[r²SCAN+SOC] Nb5B2P (space group I4/mcm), Se substituting for P, 25% Se: near-Fermi-level density of states (DOS, window half-width ≈ 0.4 eV) = 0.285 states/eV per atom
[MACE-MPA-0 (machine-learned potential)] HfZrCS (space group R3m): bulk modulus B = 174 GPa
[BEEF-vdW] Sc2InSe (space group P63/mmc) (remark: doubtful: it includes the strain energy of another functional's geometry): formation energy per atom = -0.94 eV per atom
[B1WC] PtTeS₄ (space group P1̄): calculated band gap = 1.02 eV
[r²SCAN-L] LaRhAl5 (space group P4/mmm), neutral H interstitial, 28-atom cell, from the pure elements (remark: doubtful: it includes the strain energy of another functional's geometry): energy of formation = 0.03 eV
[SOGGA] HgPb₂Br₄(001) (space group C2/m), t_film = 7.2 Å: E_vac − E_VBM = 6.22 eV
[optB88-vdW] LaFeSi₂(100) (space group Cmcm), t_film = 4.1 Å: near-Fermi-level density of states (DOS, window half-width ≈ 0.2 eV) = 0.766 states/eV per atom
[r²SCAN+D3(BJ)-ATM] orthorhombic perovskite ScAlO₃, barium replacing scandium (Ba_Sc), substitution level 1/8: M_tot per cell = 1 μB, max. atomic spin moment m_s = 0.235 μB
[HSE06] Pb3STeSe (space group C2): calculated band gap = 0.77 eV
[HSE06] BaScAgS₂Se (space group Cmcm), cobalt replacing silver (Co_Ag), substitution level 1/6: calculated HOMO-LUMO energy gap ΔE_HL = 1.189 eV, M_tot per cell = 2 μB, max. atomic spin moment m_s = 1.888 μB
[r²SCAN+D3(BJ)] In₃GaTe₂Se₂ (space group R3m), neutral selenium-on-tellurium antisite defect (Se_Te) (site 1 of 2), 32-atom supercell: mean outward displacement of first-shell atoms from the defect site = -0.054 Å, maximum host-atom displacement Δr_max = 0.054 Å
[r2SCAN] RuZn6 (space group Fm-3m): unit-cell edge length a = 7.469 Å, density ρ = 7.864 g/cc, nearest-neighbor distance averaged over all atoms = 2.641 Å, average nearest-neighbor distance around Zn (CN = 10) = 2.641 Å